With DD-PBE0 on HSE06 geometries, we obtain for the complex formed by an aluminum dopant on a titanium site and an interstitial hydrogen atom in rutile (titanium dioxide) (charge +1, spin 1/2, about C1 symmetry, nucleus: Ti with 6 O at 1.83 to 2.16 Å, 2.14 Å from the atom with the most spin) an isotropic part of the ⁴⁷Ti hyperfine tensor of 2.69 MHz, an axial component of the ⁴⁷Ti hyperfine tensor, (A∥ − a_iso)/2 of -0.18 MHz, a C_Q(⁴⁷Ti) of 18.5 MHz and a ∫(ρ↑ − ρ↓) dV over the atom's Voronoi cell of -0.017 electrons.